Crystal & System & Theory & Remark & Result \\
\hline
Al(CH$_{3}$)I$_{2}$* → AlI$_{2}$* + CH$_{3}$* on Mo(111) & - & harmonic transition-state theory on optB88-vdW//rev-vdW-DF2 & the same calculation in rev-vdW-DF2 missed its lab check on barriers & log10 of the forward rate constant in s⁻¹ (200 °C) 7.0; log10 of the forward rate constant in s⁻¹ (300 °C) 8.0; log10 of the forward rate constant in s⁻¹ (400 °C) 8.6; log10 of the backward rate constant in s⁻¹ (300 °C, per site at unit coverages) 8.1; log10 of the reaction probability per collision from the gas (300 °C) 0.0 \\
elementary step CH$_{2}$C(C)C(CH$_{2}$)CH$_{2}$* + * → CH$_{2}$C(C)C(CH)CH$_{2}$* + H* on Ru(10-15) & - & harmonic transition-state theory on optB88-vdW//rev-vdW-DF2 & the same calculation in rev-vdW-DF2 missed its lab check on barriers & log10 of the forward rate constant in s⁻¹ (200 °C) 4.1; log10 of the forward rate constant in s⁻¹ (300 °C) 5.7; log10 of the forward rate constant in s⁻¹ (400 °C) 6.8; log10 of the backward rate constant in s⁻¹ (300 °C, per site at unit coverages) 3.0 \\
reaction Rh(CH2CHCHCH2)(Cp)* → Rh(CH2CHCCH2)(Cp)* + H* on Rh(211) precovered with 11.2 H per nm² & 1.78 nm² surface supercell & harmonic transition-state theory on RPBE//rev-vdW-DF2 & may be too fast, as any rise to the separated fragments isn't counted & log10 of the forward rate constant in s⁻¹ (200 °C) 7.6; log10 of the forward rate constant in s⁻¹ (300 °C) 8.6; log10 of the forward rate constant in s⁻¹ (400 °C) 9.3; log10 of the reaction probability per collision from the gas (300 °C, if the layer doesn't block it) -9.5 \\
CH$_{3}$C(O)CC(CH$_{3}$)O* → CH$_{3}$C(C)O* + CH$_{3}$CO* on Ir(111) & - & harmonic transition-state theory on RPBE//rev-vdW-DF2 & - & log10 of the forward rate constant in s⁻¹ (200 °C) 3.4; log10 of the forward rate constant in s⁻¹ (300 °C) 5.0; log10 of the forward rate constant in s⁻¹ (400 °C) 6.0; log10 of the backward rate constant in s⁻¹ (300 °C, per site at unit coverages) -1.5 \\
elementary step C$_{2}$H$_{2}$* + O* → CHC* + OH* on W(110) & - & harmonic transition-state theory on RPBE//rev-vdW-DF2 & - & log10 of the forward rate constant in s⁻¹ (200 °C, per site at unit coverages) -6.5; log10 of the forward rate constant in s⁻¹ (300 °C, per site at unit coverages) -3.1; log10 of the forward rate constant in s⁻¹ (400 °C, per site at unit coverages) -0.6; log10 of the backward rate constant in s⁻¹ (300 °C, per site at unit coverages) 8.3 \\
CH$_{3}$OH* → CH$_{3}$O* + H* step on the Al-terminated γ-TiAl(110) slab & - & harmonic transition-state theory on RPBE//rev-vdW-DF2 & - & log10 of the forward rate constant in s⁻¹ (200 °C) 9.2; log10 of the forward rate constant in s⁻¹ (300 °C) 9.8; log10 of the forward rate constant in s⁻¹ (400 °C) 10.3; log10 of the backward rate constant in s⁻¹ (300 °C, per site at unit coverages) 1.3; log10 of the reaction probability per collision from the gas (300 °C) -4.0 \\
CH$_{2}$CHCHCCHCH* → CHCHCCHCH* + CH$_{2}$* on Cu(111) & - & harmonic transition-state theory on RPBE//rev-vdW-DF2 & the saddle has no imaginary mode on a rigid slab & log10 of the forward rate constant in s⁻¹ (200 °C) -3.2; log10 of the forward rate constant in s⁻¹ (300 °C) -0.3; log10 of the forward rate constant in s⁻¹ (400 °C) 1.7; log10 of the backward rate constant in s⁻¹ (300 °C, per site at unit coverages) 10.6 \\
reaction CO* → C* + O* on Al-terminated RuAl(100) & - & harmonic transition-state theory on rev-vdW-DF2 & this method missed its lab check on barriers & log10 of the forward rate constant in s⁻¹ (200 °C) 4.5; log10 of the forward rate constant in s⁻¹ (300 °C) 5.7; log10 of the forward rate constant in s⁻¹ (400 °C) 6.5; log10 of the backward rate constant in s⁻¹ (300 °C, per site at unit coverages) 2.5; log10 of the reaction probability per collision from the gas (300 °C) -2.5 \\